DFT results

Within r2SCAN+rVV10, the reaction O-H* + Ru(EtCp)2 → O-Ru(EtCp)* + EtCpH (Ru(EtCp)2 = bis(ethylcyclopentadienyl)ruthenium) at a full inhibitor layer of CF3COOH (bound by CF3COOH + OH* → C2O2F3* + H2O; 3.4 per nm²), less one molecule per cell, on a-SiO2 with an OH site density of 4.1 sites/nm² (1.45 nm² cell) (remark: an unconfirmed saddle; one patch of a glass that a learned potential made; the slab has a lower form) is found to have a reacting H···C separation at the transition state of 1.31 angstrom, a reacting Ru···O separation at the transition state of 2.30 angstrom, a reacting O···H separation at the transition state of 1.26 angstrom, a TS Ru–C distance (reacting, shortest of 5) of 2.18 angstrom and a reacting ruthenium–carbon distance at the transition state, longest of 5 of 2.89 angstrom.